Simulation summary

formula & case & functional & remark & mean static electronic polarizability [Å³] \\
\hline
gaseous NHBr & name: bromohydridonitrogen & ωB97M-V without VV10//ωB97X-D3(BJ) & not checked against measurements & 4.84 \\
gaseous GaMe2(NC4H8) & name: dimethyl(pyrrolidino)gallium & ωB97M-V without VV10//ωB97X-D3(BJ) & not checked against measurements & 16.4 \\
gaseous Ru(PhEt)(dmbd) & name: (2,3-dimethylbutadiene)(ethylbenzene)ruthenium & ωB97M-V without VV10//ωB97X-D3(BJ) & not checked against measurements & 28.3 \\
gaseous AlCl2(OtBu) & name: (tert-butoxo)dichloroaluminium & ωB97M-V without VV10//ωB97X-D3(BJ) & not checked against measurements & 15.3 \\
gaseous MoF2Cl & name: chlorodifluoromolybdenum & ωB97M-V without VV10//ωB97X-D3(BJ) & not checked against measurements & 7.60 \\
gaseous RuCl2(NH2) & name: amidodichlororuthenium & ωB97M-V without VV10//ωB97X-D3(BJ) & not checked against measurements & 11.7 \\
gaseous W(CO)5(NH3) & name: amminepentacarbonyltungsten & ωB97M-V without VV10//ωB97X-D3(BJ) & not checked against measurements & 21.2 \\
gaseous ZrH2Cl & name: chlorodihydridozirconium & ωB97M-V without VV10//ωB97X-D3(BJ) & not checked against measurements; a structure keeps a stray imaginary mode & 10.3 \\
gaseous InMe2(iBu) & name: isobutyldimethylindium & ωB97M-V without VV10//ωB97X-D3(BJ) & not checked against measurements & 17.0 \\
gaseous PbOCl2 & name: dichlorooxolead & ωB97M-V without VV10//ωB97X-D3(BJ) & not checked against measurements & 11.4 \\
gaseous TiCl(OEt) & name: chloro(ethoxo)titanium & ωB97M-V without VV10//ωB97X-D3(BJ) & not checked against measurements & 13.0 \\
gaseous CuCl(N2) & name: chloro(dinitrogen)copper & ωB97M-V without VV10//ωB97X-D3(BJ) & not checked against measurements & 7.77 \\
gaseous Mg(iPr-amd)2 & name: bis(N,N'-diisopropylacetamidinato)magnesium & ωB97M-V without VV10//ωB97X-D3(BJ) & not checked against measurements & 37.3 \\
gaseous Te(CF3)2 & name: bis(trifluoromethyl)tellurium & ωB97M-V without VV10//ωB97X-D3(BJ) & not checked against measurements & 10.5 \\
gaseous Zn(EtCp) & name: (ethylcyclopentadienyl)zinc & ωB97M-V without VV10//ωB97X-D3(BJ) & not checked against measurements & 16.3 \\
gaseous BH2(vinyl) & name: vinylborane & ωB97M-V without VV10//ωB97X-D3(BJ) & not checked against measurements & 6.29 \\